Calculated properties

compound  symmetry  system  method  result
Ir<sub>4</sub>CuGa<sub>3</sub>  I4/mmm, no. 139  neutral Cu monovacancy, 32-site supercell  DFT (r2SCAN)  density of states within about 0.4 eV of the Fermi level 0.373 states/eV per atom
EuCu<sub>2</sub>Si<sub>2</sub>  I4/mmm, no. 139  -  DFT-PBEsol  volume 15.9 Å³/atom